r2SCAN gives Ga5Co [#140] a formation energy of -0.11 eV/atom.
r2SCAN predicts that ScNbMoO7 [Cm] has a formation energy of -2.79 eV/atom.
HSE06 predicts that Tc2SnSrO6 [#146] has a formation energy of -1.77 eV/atom.
r2SCAN+rVV10 gives SrBC2 [#62] a formation energy of -0.28 eV/atom.
r2SCAN gives NiGe6 [R-3m] a formation energy of 0.24 eV/atom.
r2SCAN gives Co2V2Ti3B12 [#71] a formation energy of -0.82 eV/atom.
r2SCAN+U+rVV10 predicts that W2TiO7 [#2] has a formation energy of -2.46 eV/atom.
r2SCAN predicts that BiSr3O5 [#1] has a formation energy of -2.43 eV/atom.
r2SCAN+rVV10 gives Sn4BiNa11O16 [#3] a formation energy of -1.84 eV/atom.
r2SCAN+U predicts that V2ZnCuO6 [#5] has a formation energy of -1.98 eV/atom.
r2SCAN+rVV10 gives SnIn2O2 [#147] a formation energy of -1.20 eV/atom.
r2SCAN+rVV10 predicts that Ti2O7S [#12] has a formation energy of -2.56 eV/atom.
PBE0 predicts that Si13CO28 [I-4] has a formation energy of -2.77 eV/atom.
r2SCAN gives Zn2BaS3 [#60] a formation energy of -1.41 eV/atom.
r2SCAN+rVV10 gives B2SeS2 [#14] a formation energy of -0.37 eV/atom.
r2SCAN gives HfSc2Si [#81] a formation energy of -0.49 eV/atom.
r2SCAN+rVV10 predicts that IrO5As [#19] has a formation energy of -0.93 eV/atom.
r2SCAN+U gives GaTi3O6 [C2] a formation energy of -2.88 eV/atom.
r2SCAN+rVV10 predicts that TlCuSiTe3 [P2221] has a formation energy of -0.14 eV/atom.
r2SCAN+U gives InAl2TiO6 [Pnnm] a formation energy of -2.88 eV/atom.
r2SCAN predicts that Zr2SrAs3 [#164] has a formation energy of -1.36 eV/atom.
r2SCAN+rVV10 predicts that Y2GeTe4 [C222] has a formation energy of -1.20 eV/atom.
r2SCAN gives ScLa2N3 [#164] a formation energy of -1.57 eV/atom.
r2SCAN predicts that VSi3C3H2S2 [#156] has a formation energy of -0.43 eV/atom.